Simulation summary

Calculations on orthorhombic FrYCdS<sub>3</sub> (space group Cmcm, No. 63) with HSE06 yield a calculated band gap of 3.67 eV.

With HSE06, we obtain for orthorhombic Cd<sub>2</sub>ZnSe<sub>2</sub>S (space group Cmc2<sub>1</sub>, No. 36) a calculated band gap of 2.03 eV.

Calculations on triclinic NpP<sub>2</sub>BrO<sub>8</sub> (space group P-1, No. 2) with HSE06 yield a calculated band gap of 1.76 eV.

With HSE06, we obtain for tetragonal CuMg<sub>14</sub>FeO<sub>16</sub> (space group P4/mmm, No. 123) a calculated band gap of 0.00 eV.

With r²SCAN+rVV10, we obtain for hexagonal Sr<sub>4</sub>RhCuZn<sub>2</sub> (space group P-6m2, No. 187) a calculated band gap of 0.00 eV.

Calculations on monoclinic WRh<sub>4</sub>Ir<sub>2</sub>Pt<sub>2</sub> (space group C2/m, No. 12) with HSE06 yield a calculated band gap of 0.00 eV.

Calculations on TlCePdSe3 (space group P21/m) with HSE06 yield a calculated band gap of 0.00 eV.

Calculations on tetragonal Ca<sub>2</sub>Pd<sub>4</sub>SbAs<sub>3</sub> (space group P-4m2, No. 115) with r2SCAN yield a calculated band gap of 0.00 eV.

With HSE06, we obtain for alpha-copper iodate a calculated band gap of 3.73 eV.

With HSE06, we obtain for K2VBr6 (space group C2/m) a calculated band gap of 1.61 eV.

Calculations on orthorhombic K<sub>4</sub>Mg<sub>2</sub>PbSn (space group Amm2, No. 38) with HSE06 yield a calculated band gap of 0.24 eV.

Calculations on NaCaBiCl6 (space group P-31c) with HSE06 yield a calculated band gap of 5.10 eV.